{"compound": "Ga₂ZnGeN₄", "space_group": "No. 121", "method": "r²SCAN", "theoretical density [g/cc]": 6.07, "formation energy with respect to competing phases [meV per atom]": 6, "E_coh per atom [eV/atom]": 4.23}
{"compound": "orthorhombic magnesium germanium nitride", "space_group": "No. 33", "method": "r²SCAN", "theoretical density [g/cc]": 4.42, "formation energy with respect to competing phases [meV per atom]": -255, "E_coh per atom [eV/atom]": 4.53, "observed": "density = 4.41 g/cm³ (X-ray density, X-ray powder diffraction)"}
{"compound": "Re₆Cu₃TlTe₃Se₃S₅", "space_group": "No. 161", "method": "r²SCAN", "theoretical density [g/cc]": 8.43, "E_coh per atom [eV/atom]": 4.58}
{"compound": "CaNaI₃", "space_group": "No. 70", "method": "r²SCAN", "theoretical density [g/cc]": 3.70, "formation energy with respect to competing phases [meV per atom]": 7, "E_coh per atom [eV/atom]": 3.09}
{"compound": "SrPb4Te5", "space_group": "Immm", "method": "r2SCAN+rVV10", "theoretical density [g/cc]": 7.41, "formation energy with respect to competing phases [meV per atom]": 10, "E_coh per atom [eV/atom]": 3.48}
{"compound": "LiSr2UO4N", "space_group": "Cmme", "method": "r2SCAN+U", "theoretical density [g/cc]": 6.05}
{"compound": "VMgLaO₅", "space_group": "No. 14", "method": "r2SCAN+U", "theoretical density [g/cc]": 4.30, "formation energy with respect to competing phases [meV per atom]": 97}
{"compound": "LaSr₃O₄", "space_group": "No. 194", "method": "r²SCAN", "theoretical density [g/cc]": 5.59, "formation energy with respect to competing phases [meV per atom]": 38}
{"compound": "aluminium chloride", "space_group": "No. 214", "method": "r²SCAN", "theoretical density [g/cc]": 1.93, "formation energy with respect to competing phases [meV per atom]": 21, "E_coh per atom [eV/atom]": 3.63, "observed": "AlCl3 (C2/m): cohesive energy = 1395.6 kJ/mol (298 K, standard enthalpy of atomisation); AlCl3 (D015, C2/m): density = 2.44 g/cm³"}
{"compound": "ordered Hg₀.₇₅Zn₀.₂₅S", "space_group": "No. 152", "method": "r2SCAN+rVV10", "theoretical density [g/cc]": 7.62, "formation energy with respect to competing phases [meV per atom]": 76, "E_coh per atom [eV/atom]": 2.38}
{"compound": "Tl2SnTeS2", "space_group": "Pnma", "method": "r2SCAN+rVV10", "theoretical density [g/cc]": 6.56, "formation energy with respect to competing phases [meV per atom]": 36, "E_coh per atom [eV/atom]": 3.22}
{"compound": "As₂Te₅", "space_group": "No. 43", "method": "r2SCAN+rVV10", "theoretical density [g/cc]": 5.15, "formation energy with respect to competing phases [meV per atom]": 113, "E_coh per atom [eV/atom]": 2.55}
{"compound": "K₅O", "space_group": "No. 59", "method": "r²SCAN", "theoretical density [g/cc]": 1.11, "formation energy with respect to competing phases [meV per atom]": 28, "E_coh per atom [eV/atom]": 1.74, "N(EF) [per eV per atom]": 0.46}
{"compound": "Zn₃LaCaNaO₆", "space_group": "No. 19", "method": "r²SCAN", "theoretical density [g/cc]": 5.48, "formation energy with respect to competing phases [meV per atom]": 38, "E_coh per atom [eV/atom]": 4.66}
{"compound": "Zr₄Mg₃Y", "space_group": "No. 99", "method": "r²SCAN", "theoretical density [g/cc]": 4.53, "E_coh per atom [eV/atom]": 3.98, "N(EF) [per eV per atom]": 0.738}
{"compound": "Zn4OS3", "space_group": "P-43m", "method": "r²SCAN", "theoretical density [g/cc]": 4.47, "formation energy with respect to competing phases [meV per atom]": 79, "E_coh per atom [eV/atom]": 3.27}
{"compound": "TaCu₂LiTe₄", "space_group": "No. 111", "method": "r2SCAN+rVV10", "theoretical density [g/cc]": 6.11, "formation energy with respect to competing phases [meV per atom]": 34, "E_coh per atom [eV/atom]": 3.97}
{"compound": "Cu₄CaAs₂", "space_group": "No. 166", "method": "r²SCAN", "theoretical density [g/cc]": 6.65, "formation energy with respect to competing phases [meV per atom]": 15, "N(EF) [per eV per atom]": 0.19}
{"compound": "Ti₆ON", "space_group": "No. 163", "method": "r²SCAN", "theoretical density [g/cc]": 4.84, "formation energy with respect to competing phases [meV per atom]": 17, "E_coh per atom [eV/atom]": 5.77, "N(EF) [per eV per atom]": 0.48}
{"compound": "Nb₆RbS₈", "space_group": "No. 174", "method": "r²SCAN", "theoretical density [g/cc]": 5.35, "formation energy with respect to competing phases [meV per atom]": -69, "E_coh per atom [eV/atom]": 5.54, "N(EF) [per eV per atom]": 0.14}
{"compound": "RuNiTaB₂", "space_group": "No. 44", "method": "r²SCAN", "theoretical density [g/cc]": 11.73, "formation energy with respect to competing phases [meV per atom]": 2, "E_coh per atom [eV/atom]": 6.82, "N(EF) [per eV per atom]": 0.33}
{"compound": "Bi₂Tl", "space_group": "No. 191", "method": "GGA-PBEsol", "theoretical density [g/cc]": 11.26, "formation energy with respect to competing phases [meV per atom]": -17, "N(EF) [per eV per atom]": 0.49}
{"compound": "InN", "space_group": "P63mc", "method": "r²SCAN", "theoretical density [g/cc]": 6.85, "formation energy with respect to competing phases [meV per atom]": 9, "E_coh per atom [eV/atom]": 3.68, "N(EF) [per eV per atom]": 0.00, "observed": "InN (hexagonal, P63mc): density = 6.88 g/cm³ (298 K); InN (wurtzite, P63mc): cohesive energy = 175 kcal/mol"}
{"compound": "Ti3Ir2PtBe6", "space_group": "Immm", "method": "r²SCAN", "theoretical density [g/cc]": 9.44, "formation energy with respect to competing phases [meV per atom]": 105, "E_coh per atom [eV/atom]": 5.36, "N(EF) [per eV per atom]": 0.23}